Q: What does LAK on r²SCAN geometries give for an In atom (neighbours O at 2.10, 2.14, 2.20, 2.28, 2.29 and 2.32 Å; nearest metal Zn at 3.01 Å; 3.93 Å from the defect) at an O vacancy (charge +1; the missing O was bonded to 1 In, 1 Ga and 2 Zn; nearest metals Ga at 1.9 Å, Zn at 2.3 Å, In at 2.4 Å, Zn at 2.4 Å and In at 3.6 Å) in glassy InGaZnO₄ (remark: a learned potential made the glass; it may ionize in a larger cell; this form is never the stable one in HSE06)?
A: The s-channel spin population in the atom's projector augmented-wave sphere is 0.002 electrons, the atomic p spin population (PAW sphere) is 0.001 electrons and the d component of the site-projected spin magnetisation (PAW sphere) is 0.000 electrons.